Compound  Case  Functional  Remark  Result
•Ge≡Ge3 defect near the GeO2/Ge(001) interface  0.9 Å into the Ge from interface 1, total charge 0, reaction: Ge• + HF → Ge-F + H  r2SCAN+rVV10  one path at one site in one model; may include a change elsewhere in the stack; not checked against measurements  energy of the initial state relative to the neutral dangling bond alone and HF in the gas -0.48 eV; reaction energy from separated reactants to separated products 1.50 eV
a Si dangling bond (backed by two Si and one O) near the interface of HfSiO4 on Si(001)  0.6 Å into the Si from interface 2, the lower (001) face of Si against HfSiO4, total charge 0, reaction: Si• + HF → Si-F + H  RPBE  one path at one site in one model; the released atom ends up bonded, not free; not checked against measurements  energy of the initial state relative to the neutral dangling bond alone and HF in the gas 0.21 eV; energy of the final state relative to the neutral dangling bond alone and HF in the gas -0.34 eV; reaction energy from separated reactants to separated products 0.42 eV
trivalent silicon defect bonded to three carbon atoms near the interface of SiO2 on the polar faces of 4H-SiC  0.8 Å into the 4H-SiC from interface 1, the Si face, (0001), of 4H-SiC against SiO2, total charge 0, reaction: Si• + HF → Si-F + H  RPBE  one path at one site in one model; the released atom ends up bonded, not free; not checked against measurements  energy of the initial state relative to the neutral dangling bond alone and HF in the gas 0.07 eV; energy of the final state relative to the neutral dangling bond alone and HF in the gas -1.10 eV; reaction energy from separated reactants to separated products 0.53 eV
a Si dangling bond (backed by three N) near the interface of Si3N4 on the polar faces of GaN  5.1 Å into the amorphous Si3N4 from interface 2, the N face, (000-1), of GaN against Si3N4, total charge 0, reaction: Si• + HF → Si-F + H  RPBE  one path at one site in one model; the start was held apart, and is no minimum; the path dips below its start; not checked against measurements  energy of the initial state relative to the neutral dangling bond alone and HF in the gas 0.26 eV
threefold-coordinated Si with back bonds to one Ge, one O and one Si near the interface of HfO2/SiO2 on Si-strained Si0.75Ge0.25(001)  0.6 Å into the Si0.75Ge0.25 from interface 1, the upper (001) face of Si0.75Ge0.25 against SiO2, total charge 0, reaction: Si• + HF → Si-F + H  r²SCAN  one path at one site in one model; the released atom ends up bonded, not free; the reactants have a lower arrangement; not checked against measurements  energy of the initial state relative to the neutral dangling bond alone and HF in the gas -0.21 eV
a Si dangling bond (backed by two O and one Si) near the interface of SiO2 on Si(001) (model 2)  0.9 Å into the amorphous SiO2 from interface 1, total charge 0, reaction: Si• + HF → Si-F + H  LC-ωPBE  one path at one site in one model; the released atom ends up bonded, not free; an end point may not be fully relaxed; the path dips below its start; not checked against measurements  energy of the initial state relative to the neutral dangling bond alone and HF in the gas -0.14 eV
SiO2/Si0.75Ge0.25(001) strained to Si  Si dangling bond (backed by two Si and one Ge, a model of the Pb1 centre) near the interface, 1.0 Å into the Si0.75Ge0.25 from interface 1, total charge 0, reaction: Si• + HF → Si-F + H  r2SCAN+rVV10  one path at one site in one model; an end point may not be fully relaxed; the path dips below its start; not checked against measurements  energy of the initial state relative to the neutral dangling bond alone and HF in the gas -0.39 eV
a Ga dangling bond (backed by three N) near the interface of SiO2 on the polar faces of GaN  0.7 Å into the GaN from interface 1, the Ga face, (0001), of GaN against SiO2, total charge 0, reaction: among the atoms of Ga• + HF, a step that breaks N-Ga, Ga-F and O-H and forms Ga-H, Ga-F and Ga-O  RPBE  one path at one site in one model; not checked against measurements  energy of the initial state relative to the neutral dangling bond alone and HF in the gas -0.64 eV; energy of the final state relative to the neutral dangling bond alone and HF in the gas 0.78 eV; reaction energy from separated reactants to separated products 1.18 eV
As_2O≡Ga• centre near the interface of Al2O3 on Ga-terminated GaAs(001)  0.8 Å into the GaAs from interface 1, the upper cation-terminated (001) face of GaAs against Al2O3, total charge 0, reaction: Ga• + HF → Ga-F + H  r²SCAN  one path at one site in one model; the released atom ends up bonded, not free; the start is hardly a minimum; not checked against measurements  energy of the initial state relative to the neutral dangling bond alone and HF in the gas -0.14 eV
Si dangling bond (backed by two O and one Ge) near the interface of SiO2 on Ge(001)  1.1 Å into the amorphous SiO2 from interface 2, total charge 0, reaction: Si• + HF → Si-F + H  RPBE  one path at one site in one model; the released atom ends up bonded, not free; not checked against measurements  energy of the initial state relative to the neutral dangling bond alone and HF in the gas 0.06 eV; energy of the transition state relative to the neutral dangling bond alone and HF in the gas 0.10 eV; reaction energy from separated reactants to separated products -0.11 eV
a Si dangling bond (backed by three Si) near the interface of Si2N2O on Si(001)  1.0 Å into the Si from interface 2, total charge 0, reaction: Si• + HF → Si-F + H  r2SCAN+rVV10  one path at one site in one model; the released atom ends up bonded, not free; not checked against measurements  energy of the initial state relative to the neutral dangling bond alone and HF in the gas 0.14 eV; energy of the final state relative to the neutral dangling bond alone and HF in the gas -0.44 eV; reaction energy from separated reactants to separated products 0.41 eV